First-principles data

La<sub>5</sub>Rh<sub>2</sub>Au in Fmmm, No. 69
functional: GGA-PBEsol
density of electronic states g(E) within roughly 0.4 eV on either side of the Fermi level: 1.087 states/eV per atom

lonsdaleite silicon, substitutional cobalt atom (Co<sub>Si</sub>), 1/36 substitution
functional: HSE
remark: doubtful
total spin magnetic moment of the cell: 1 μ_B
largest local spin magnetic moment μ<sub>spin</sub>: 1.145 μ_B

WRh(1 1 0) surface in P4/mmm, No. 123, 9.7 Å thick film
functional: r²SCAN
computed band-gap energy: 0.00 eV
observed: bulk WRh (phase not stated): band gap = 0 eV (a metal, no gap)

RbLi2F3 in I4/mmm, (100)-oriented surface, 5.8 Å film
functional: HSE
E<sub>vac</sub> − E<sub>VBM</sub>: 8.20 eV